We ran PBE+D3(BJ) on BiSbTe3 [R3m, #160] (+1.5% strain along the [11-20] axis, no transverse cell relaxation) and found that its mean nearest-neighbor separation is 3.065 angstrom, its distance from antimony to the closest atom in its first coordination shell is 3.013 angstrom and its longest Sb–neighbour distance in the first coordination sphere is 3.177 angstrom.

We ran GGA-PBEsol on ZrHf3O8 [Pmm2, #25] ((010) plane strained biaxially by +3%, remaining dimensions unchanged) and found that its mean nearest-neighbor separation is 2.063 angstrom, its distance from zirconium to the closest atom in its first coordination shell is 2.057 angstrom and its longest Zr–neighbour distance in the first coordination sphere is 2.091 angstrom.

We ran rev-vdW-DF2 on a sheet of GeSb2S4 (ε_biax = +0.5% in plane) and found that its mean nearest-neighbor separation is 2.660 angstrom, its thickness t measured between outermost atomic centres is 10.00 angstrom, its distance from germanium to the closest atom in its first coordination shell is 2.515 angstrom and its longest Ge–neighbour distance in the first coordination sphere is 2.515 angstrom.

When Co6NbW [P4/mmm, #123] ((001) plane strained biaxially by +3.6%, remaining dimensions unchanged) is calculated with r²SCAN, the mean nearest-neighbor separation is 2.560 angstrom, the distance from cobalt to the closest atom in its first coordination shell is 2.541 angstrom and the longest Co–neighbour distance in the first coordination sphere is 2.623 angstrom.

When Ni2Ir2SiGe3 [Pm, #6] ((001) plane strained biaxially by +3%, remaining dimensions unchanged) is calculated with GGA-PBEsol, the mean nearest-neighbor separation is 2.400 angstrom, the distance from germanium to the closest atom in its first coordination shell is 2.394 angstrom and the longest Ge–neighbour distance in the first coordination sphere is 2.951 angstrom.

We ran r²SCAN on Zn2Pb3Mg3S8 [C2/m, #12] (lattice parameters set to Mg3Cd3Zn2S8 values) and found that its mean nearest-neighbor separation is 2.545 angstrom and its ⟨dNN⟩ (Pb site, 6-fold coordination) is 2.811 angstrom.

We ran r²SCAN on TiHf2O6 [Immm, #71] (lattice parameters set to Hf2ZrO6 values) and found that its mean nearest-neighbor separation is 2.163 angstrom and its ⟨dNN⟩ (Ti site, 8-fold coordination) is 2.159 angstrom.

When sodium ferrite [C2/m, #12] is calculated with GGA-PBEsol (remark: doubtful), the mean nearest-neighbor separation is 2.086 angstrom.